First-principles data

Q: What does r²SCAN give for Rh2In3 (space group P-3m1) (-1.6% uniaxial strain along [0001])?
A: The density of states within about 0.2 eV of the Fermi energy is 0.623 states/eV per atom, the strain energy per atom is 3.095 meV/atom and the uniaxial stress σ (positive in tension) is -3.394 GPa.

Q: What does r2SCAN+rVV10 give for Ta$_4$AgPd$_5$ (space group #65)?
A: The density of states within about 0.2 eV of the Fermi energy is 0.583 states/eV per atom.

Q: What does vdW-DF3-opt1 give for ZrNi$_2$Sn (space group #194)?
A: The density of states within about 0.2 eV of the Fermi energy is 0.697 states/eV per atom.

Task: estimate the LDA result for ScHfIrCu (space group #216).
Answer: density of states within about 0.2 eV of the Fermi energy 0.702 states/eV per atom and Fermi velocity averaged over the Fermi surface 3.952 10⁵ m/s

Q: What does rVV10 give for Ca2Cu2In (space group Immm)?
A: The density of states within about 0.2 eV of the Fermi energy is 0.448 states/eV per atom.

Task: estimate the GGA-PBEsol result for BaAlCu$_2$ (space group #160) (on the lattice of BaMgCu2).
Answer: density of states within about 0.2 eV of the Fermi energy 0.742 states/eV per atom, Fermi velocity averaged over the Fermi surface 4.515 10⁵ m/s, orientationally averaged unscreened plasma frequency 4.763 eV, unscreened plasma energy in the basal plane 5.538 eV, Drude plasma energy ħω_p along the c axis 2.595 eV and direction-averaged resistivity scaling figure of merit (ρ$_{0λ}$) 13.92 10⁻¹⁶ Ω m²

Q: What does LDA give for HfZrSe$_2$Te$_2$ (space group #164) (-1% biaxial strain in the (0001) plane)?
A: The density of states within about 0.2 eV of the Fermi energy is 0.264 states/eV per atom.

Task: estimate the HSE12 result for Ta$_4$CuIrAl$_4$ (space group #38).
Answer: density of states within about 0.2 eV of the Fermi energy 0.349 states/eV per atom

Q: What does BEEF-vdW give for WPt$_8$ (space group #139)?
A: The density of states within about 0.2 eV of the Fermi energy is 0.959 states/eV per atom.

Task: estimate the r²SCAN result for Hf$_2$RuNi (space group #123).
Answer: density of states within about 0.2 eV of the Fermi energy 0.665 states/eV per atom, Fermi velocity averaged over the Fermi surface 4.257 10⁵ m/s, orientationally averaged unscreened plasma frequency 5.037 eV, unscreened plasma energy in the basal plane 4.621 eV, Drude plasma energy ħω_p along the c axis 5.779 eV and direction-averaged resistivity scaling figure of merit (ρ$_{0λ}$) 10.03 10⁻¹⁶ Ω m²

Task: estimate the MS-B86bl result for Nb3In (space group P4/mmm) (remark: doubtful).
Answer: density of states within about 0.2 eV of the Fermi energy 0.629 states/eV per atom and Fermi velocity averaged over the Fermi surface 3.028 10⁵ m/s

Q: What does GGA-PBEsol give for alpha-TiAu?
A: The density of states within about 0.2 eV of the Fermi energy is 0.512 states/eV per atom, the Fermi velocity averaged over the Fermi surface is 4.015 10⁵ m/s, the orientationally averaged unscreened plasma frequency is 4.010 eV, the unscreened plasma energy in the basal plane is 4.417 eV, the Drude plasma energy ħω_p along the c axis is 3.036 eV and the direction-averaged resistivity scaling figure of merit (ρ$_{0λ}$) is 13.82 10⁻¹⁶ Ω m².

Task: estimate the GGA-PBEsol result for Ni$_3$Sn (space group #139) (-3% biaxial strain in the (110) plane).
Answer: density of states within about 0.2 eV of the Fermi energy 0.648 states/eV per atom, Fermi velocity averaged over the Fermi surface 4.090 10⁵ m/s, strain energy per atom 19.25 meV/atom and average in-plane stress (tensile positive) -7.747 GPa

Q: What does GGA-PBEsol give for Sc2TiZn (space group P4/mmm)?
A: The density of states within about 0.2 eV of the Fermi energy is 1.033 states/eV per atom, the Fermi velocity averaged over the Fermi surface is 2.031 10⁵ m/s, the Hill shear modulus is 41.63 GPa, the Hill-averaged Young's modulus is 106.5 GPa, the stiffness matrix element C11 is 123.1 GPa and the stiffness matrix element C12 is 47.44 GPa.

Q: What does LAK give for rock salt ScSe (+2% biaxial strain in the (001) plane)?
A: The density of states within about 0.2 eV of the Fermi energy is 0.669 states/eV per atom, the Fermi velocity averaged over the Fermi surface is 6.115 10⁵ m/s, the strain energy per atom is 9.906 meV/atom and the average in-plane stress (tensile positive) is 3.947 GPa.

Task: estimate the r²SCAN result for Ga$_3$Al$_2$N$_2$As$_3$ (space group #160).
Answer: density of states within about 0.2 eV of the Fermi energy 0.089 states/eV per atom